At the DFT-r2SCAN level, tetragonal HfMoN (P4/nmm) (species: O2) shows an energy liberated on incorporation of O2 of 8.96 eV per molecule and an O2 uptake by weight in the first reaction step of 2.8 %.

At the r2SCAN+rVV10 level, monoclinic CrGe3S8F48 (C2/m) (remark: the magnetic order is undecided) shows a maximum local moment m_max of 1.60 μ_B, a magnetization of 0.03 T and an energy by which FM order is favored over the best competing order of 0.0 meV per magnetic atom.

According to DFT-PBEsol, orthorhombic V3SiN (Cmcm) has an elastic shear modulus of 115 GPa and an E-modulus of 296 GPa.

At the the study of a defect (r2SCAN, against HSE06's band edges) level, an antimony interstitial defect in monoclinic ZrSi2O6 (C2/c) shows a formation energy of the defect with the Fermi level at mid-gap, under growth conditions that favour it of 3.31 eV and a formation energy of the interstitial with the Fermi level at midgap, referenced to the pure element of 3.31 eV.